With optB88-vdW//rev-vdW-DF2, we obtain for CNH* dissociation into NH* and C* on the Al/Co-terminated CoAl(110) surface (remark: not checked against measurements) a reaction energy for separately adsorbed reactants and products of -0.24 eV.
With CCSD(T)//PBE0-D3(BJ), we obtain for the gas-phase reaction SiI3OC(CH3)(CHC(CH3)(O)) → CH3CCC(CH3)O + SiI3OH (remark: not checked against measurements) a reaction enthalpy at 298 K of 135.3 kJ/mol.
With G0W0@r2SCAN + r2SCAN relaxation energies, we obtain for a tin-on-yttrium substitution (SnY) in orthorhombic YF₃ (remark: the host's gap may be too narrow; not converged with the cell's size; not checked against measurements) a (1+/1-) defect level above the top of the valence band of 5.77 eV.
With DD-r2SCAN, we obtain for a rhenium-on-silicon substitution (ReSi) in beta-Si₃N₄ (total spin moment of 1 μB in the -4 charge state and 2 μB in the -5 charge state, with a metastable structure in the -4 charge state) (remark: one charge is never the lowest (negative U); a lower electronic state was found; an unsure charge correction; such barriers missed their lab check, and real ones can be far lower) a classical thermal barrier for electron capture from the 1D configuration-coordinate model, starting charge state -4 of 0.73 eV and a Marcus barrier for electron capture in charge state -4 of 0.75 eV.
Calculations on bis(cyclopentadienyl)dihydridomolybdenum adsorbed on a full inhibitor layer of aniline (bound by aniline → C6H6N* + ½ H2; 2.0 per nm²) on clean tungsten (110) surface (in-plane cell area 1.48 nm², pressure of the gas 10 Pa) with transition-state theory on r2SCAN+rVV10 (remark: not checked against measurements; with estimated vibrations) yield a log10 of the fractional coverage of physisorbed or chemisorbed intact molecules in equilibrium with the gas at 250 °C, not counting reactions of -0.1.
Calculations on a free-standing ZrO₂ slab (parent phase: polar orthorhombic Pca21, orientation: (001), cation layers: 6) (bulk P ∥ c, 1 HCl/face taken up in a 27 Å² cell, P+ and P− faces as cut) with HSE06 on r2SCAN+rVV10 geometries (remark: not checked against measurements; the film left that phase as it relaxed, and what it became depends on the search; sensitive to the arrangement of H) yield a vacuum level of the positively polarized surface relative to the negatively polarized surface of -0.28 eV.
Calculations on gaseous TiCl4(NH3)⁺ (doublet, cation of: amminetetrachlorotitanium) with ωB97X-D3(BJ) yield a zero-point vibrational energy of 1.239 eV.
Calculations on a fluorine-on-oxygen substitution (FO) in rutile TiO₂ (charge 0, spin 1/2, about Cs symmetry, nucleus: F with 3 Ti at 2.08 to 2.14 Å, part of the defect, 2.08 Å from the atom with the most spin) with HSE06 yield a spin-up minus spin-down electron count in the atom's Voronoi cell of 0.017 electrons and a net p-electron spin within the atom's projector augmented-wave sphere of 0.002 electrons.
With transition-state theory on HSE06-D3(BJ)//r2SCAN+rVV10, we obtain for the reaction Mo(cht)(CO)3 → Mo(cht)(CO)2* + CO (Mo(cht)(CO)3 = tricarbonyl(cycloheptatriene)molybdenum) at a full inhibitor layer of (dimethylamino)trimethylsilane (bound by SiMe3(NMe2) + H* → SiC3H9* + C2H7N; 2.7 per nm²), less one molecule per cell, on OH-terminated amorphous Al₂O₃ (7.2 OH nm⁻²) (in-plane cell area 1.11 nm², pressure of the gas 10 Pa) (remark: not checked against measurements; an unconfirmed saddle; one patch of a glass that a learned potential made; the slab has a lower form; with estimated vibrations) a log10 of the site-normalized net reaction rate in s⁻¹ at 150 °C, with competing channels neglected of -11.8, a log10 of the site-normalized net reaction rate in s⁻¹ at 250 °C, with competing channels neglected of -10.1 and a log10 of the site-normalized net reaction rate in s⁻¹ at 350 °C, with competing channels neglected of -8.9.
With ωB97M-V//ωB97X-D3(BJ), we obtain for gaseous IrCp(PF3) (name: (cyclopentadienyl)(trifluorophosphine)iridium) an Ir 5d character of the excess-electron orbital in the relaxed anion of 57 %, a C 2p character of the excess-electron orbital in the relaxed anion of 27 %, a P 3p character of the excess-electron orbital in the relaxed anion of 9 %, a fraction of the relaxed anion's excess-electron orbital outside the occupied free-atom shells of 4 % and a root-mean-square orbital radius r_rms of the excess electron (relaxed anion) of 1.8 Å.
With DD-r2SCAN, we obtain for an oxygen-site vacancy (VO) in orthorhombic HfO₂ (space group Pca2₁) (most stable geometry for each charge state) (remark: the supercell may bias an open shell's anisotropy; not checked against measurements) a lowest principal value of the defect elastic dipole, q = +1, Fermi energy at the valence-band maximum (expansion positive) of -4.4 eV, an elastic dipole tensor, middle principal component, q = +1, EF at VBM, positive if the defect expands the lattice of -1.2 eV and a most positive principal value of the elastic dipole tensor for charge state +1, Fermi level pinned at the VBM (positive for an expansive defect) of 1.0 eV.
Calculations on tricarbonyl(trimethylenemethane)ruthenium adsorbed on a full inhibitor layer of acetic acid (bound by AcOH → C2H3O* + O* + ½ H2; 3.9 per nm²), less one molecule per cell, on clean molybdenum (110) surface (slab cell with a surface area of 1.54 nm²) with r2SCAN+rVV10 (remark: it binds more strongly between the inhibitors) yield a shortest C–Mo distance between the molecule and the surface (C in the molecule, Mo in the surface) of 2.31 Å, a Ru height of the precursor above the pristine layer's top heavy atom of 1.3 Å and a net Bader charge on the adsorbed molecule of -0.66 e.